the cubic titanium carbide (100)/tetragonal scandium vanadate (110) interface was studied in r2SCAN+rVV10 with HSE06 band edges (remark: this method failed a lab check: a barrier's change between two metals on one substrate), where its n-type barrier height equals 0.33 eV and its p-type barrier height equals 3.81 eV.

the niobium nitride/α-Ga2O3 (0001) metal-semiconductor junction was studied in r2SCAN with HSE06 band edges (remark: this method failed its lab check), where its n-type barrier height equals 0.43 eV and its p-type barrier height equals 4.19 eV.

Within r2SCAN with HSE06 band edges, the YAu/aluminum nitride (000-1) metal-semiconductor junction (remark: this method failed its lab check) is found to have an n-type barrier height of 2.02 eV and a p-type barrier height of 3.59 eV.

Zn(0001) on Ga2O3(010) (β-gallia structure) was studied in r2SCAN+rVV10 with HSE06 band edges, where its n-type barrier height equals 1.12 eV.

the oP10-CrB4 (001)/tetragonal cadmium diarsenide (110) interface was studied in r2SCAN+rVV10 with HSE06 band edges (remark: this method failed a lab check: a barrier's change between two metals on one substrate), where its n-type barrier height equals 0.30 eV and its p-type barrier height equals 0.61 eV.

Within r2SCAN+rVV10 with HSE06 band edges, the trigonal tantalum hemicarbide (10-10)/hexagonal aluminum nitride (10-10) interface (remark: this method failed a lab check: a barrier's change between two metals on one substrate) is found to have an n-type barrier height of 2.59 eV and a p-type barrier height of 3.06 eV.

VAu2 on SiGe(001) was studied in r2SCAN with HSE06 band edges (remark: this method failed its lab check), where its n-type barrier height equals 0.71 eV and its p-type barrier height equals 0.32 eV.

P6/mmm HfB2(10-11) on I4mm BaSrTi2O6(100) [perovskite (110)] was studied in r2SCAN+rVV10 with HSE06 band edges (remark: this method failed a lab check: a barrier's change between two metals on one substrate), where its n-type barrier height equals 0.06 eV and its p-type barrier height equals 3.24 eV.